Computed values

Formula, Space group, System, Theory, Remark, Result
Ir₃Rh₃Ti₂, Pmmm, -, r²SCAN, -, mean atomic volume 14 A^3/atom
K₃RbCl₈F₄, I4/mmm, -, HSE, -, calculated VBM–CBM gap 4.2 eV
LiC₂HO₂, P1̄, "(0 1 0)-oriented surface, film thickness 4.7 Å", r2SCAN+rVV10, doubtful: it includes the strain energy of another functional's geometry, surface energy σ 0.4 J m⁻²
Zr₂Cu₃AgSi₄, C222, -, optPBE-vdW, -, mean atomic volume 15 A^3/atom
Li₂TlCl₃, -, "(010) slab, thickness t ≈ 8 Å (ordered-cell indices), Rb substitution at the outermost Tl sites", HSE, -, E_vac − E_VBM 6.6 eV
Mg2Pd5Au5, C2/m, "neutral Pd-on-Mg antisite, 36-atom cell, from the pure elements", GGA-PBEsol, -, E_f 1.7 eV
Mn4GaAl5, C2/m, "(100) surface, 11.8 Å film", WC, doubtful: it includes the strain energy of another functional's geometry, surface energy σ 2.1 J m⁻²
1T-HfTe2, P-3m1, -, MS-PBEl, -, mean density of states in a window of roughly ±0.4 eV centred on E_F 0.258 states/eV per atom
CrAl5, C2/c, "Mn substituting for Cr, 1 in 6", GGA-PBEsol, -, mean density of states in a window of roughly ±0.4 eV centred on E_F 0.386 states/eV per atom; spin polarization near the Fermi level 1.01 %
Sn3Ge3Si2, Pm, -, SG4, -, mean density of states in a window of roughly ±0.4 eV centred on E_F 0.083 states/eV per atom
TiPdIn, -, "(10-10) film, about 8 Å thick, with Zn for the outermost In", TM, -, work function φ 4.8 eV
SrPbZr₂Se₆, Pmn2₁, -, r²SCAN, -, calculated VBM–CBM gap 0.8 eV
orthorhombic perovskite potassium niobate, -, "Cs replacing K, 1-in-6 replacement", GGA-PBEsol, -, substitution energy E_sub 1.1 eV
Zr₂Co₂Sn, Cmmm, -, WC, -, mean density of states in a window of roughly ±0.2 eV centred on E_F 0.841 states/eV per atom
Ba₂Pt₆GaAs, R3̄m, -, r²SCAN, -, E_f -0.8 eV/atom
Mn₃RhN, P4̄m2, "Co replacing Rh, 1-in-8 replacement", HSE, -, M_tot per cell 2.069 μ_B; highest spin moment of any atom 3.663 μ_B